Computed values

With BLYP, we obtain for B2Ni3O6 kotoite a static dielectric constant of 10.7.
As measured, Ba5Ta4O15 (P-3m1) has a static permittivity of 28 (ceramic, at 5.55 GHz). Calculations on Ba5Ta4O15 (P-3m1) with PBE+D3 yield a static dielectric constant of 42.0.